Calculated properties

With hybrid DFT (HSE06), we obtain for orthorhombic TiAuAl [Immm, No. 71] a calculated band gap Eg of 0.00 eV.
With hybrid DFT (HSE06), we obtain for monoclinic Au₂Ga₂SSe₃ [C2, No. 5] (remark: doubtful: this method may have relaxed the cell to another structure than the given one) a calculated band gap Eg of 1.91 eV.